* Al(CH3)3 adsorbed on Mo(110) precovered with 10.7 F per nm², 1.12 nm² cell: r²SCAN+rVV10//rev-vdW-DF2 (remark: the same calculation in rev-vdW-DF2 missed its lab check on clean surfaces; the layer rearranges into a higher form than its reference, and a lower one may exist; an adsorbed state may be short-lived; the layer has a lower arrangement that the search missed) change in adsorbate binding energy from the clean surface (positive = weakened, negative = strengthened) 0.37 eV